Computed values

DFT (r2SCAN) run on Ca2Ni4Ga3Sn (space group P-4m2) finished: mean net atomic charge of Ca from Bader analysis = 1.41 e, mean net atomic charge of Ni from Bader analysis = -0.62 e, mean net atomic charge of Ga from Bader analysis = -0.11 e, mean net atomic charge of Sn from Bader analysis = -0.03 e
r2SCAN+U run on Ra2Cu(PO4)2 (space group C2/m) finished: mean net atomic charge of Ra from Bader analysis = 1.72 e, mean net atomic charge of Cu from Bader analysis = 1.26 e, mean net atomic charge of P from Bader analysis = 3.85 e, mean net atomic charge of O from Bader analysis = -1.55 e